Calculated properties

Within PBEsol+D3, tetragonal AgInSe2 (space group P42/m) (-0.5% uniaxial deformation along [100]) is found to have a computed band gap of 2.26 eV. In the lab, unstrained AgInSe2 (chalcopyrite, I-42d) shows a band gap of 1.24 eV (300 K). Within DFT (PBEsol), BiHfZr2N4 (space group P2/m) is found to have a formation energy of -1.05 eV/atom. Within r2SCAN meta-GGA, hexagonal Ti3C2Si (space group P63/mmc) ([11-20], [0001] shear strain component = +1.5%) is found to have a density of states within about 0.4 eV of the Fermi level of 0.300 states/eV per atom, an energy relative to the unstrained cell of 1.304 meV/atom and a shear stress of 2.354 GPa. BaAgCuPb2 (space group P4/nmm) was studied in PET-MAD-S 1.6 (machine-learned potential), where its lowest optical phonon at the zone centre (negative if imaginary) equals 21.96 cm⁻¹. Within PET-MAD-S 1.6+D3(BJ) (machine-learned potential), hexagonal AuCN (space group P6mm) (remark: doubtful: it relaxed to a cell whose proportions differ from the given one's by over 8%) is found to have a formation energy of 0.35 eV/atom. Within r2SCAN+rVV10, orthorhombic RuCo3Si8 (space group Cmmm) (external pressure of 12 GPa) is found to have a computed band gap of 0.00 eV. tetragonal Cs2InF5 (space group P4/mmm) (ε_biax = +0.75% in the (001) plane) was studied in GAM, where its energy relative to the unstrained cell equals 0.089 meV/atom and its mean in-plane stress, positive in tension equals 0.229 GPa. tetragonal FePd6Sb (space group P4/mmm) (ε_biax = -1.5% in the (001) plane) was studied in DFT (PBEsol), where its density of states within about 0.2 eV of the Fermi level equals 0.659 states/eV per atom, its spin polarisation near the Fermi level equals -43.58 %, its largest spin moment on one atom equals 3.431 μB, its energy relative to the unstrained cell equals 4.844 meV/atom and its mean in-plane stress, positive in tension equals -3.371 GPa. tetragonal Mo3Al2 (space group P4/mbm) (external pressure of 10 GPa) was studied in MS-PBEl, where its reflectance at 589 nm equals 46.57 %, its refractive index at 589 nm equals 3.687, its extinction coefficient at 589 nm equals 2.374, its refractive index at 193 nm equals 1.504 and its extinction coefficient at 193 nm equals 1.831. Within r2SCAN meta-GGA, tetragonal TiPbSe (space group P4/nmm) is found to have a volume of 22.0 Å³/atom. SrIn (space group R-3m) (started as CuPt type) was studied in r2SCAN+D3(BJ)-ATM, where its density of states within about 0.2 eV of the Fermi level equals 0.840 states/eV per atom, its mean Fermi velocity equals 5.365 10⁵ m/s and its energy relative to the R-3m structure equals 155.5 meV/atom. Within HSE06 hybrid DFT, tetragonal CsNa2AgO2 (space group I4/mmm) is found to have a computed smallest direct gap of 3.579 eV.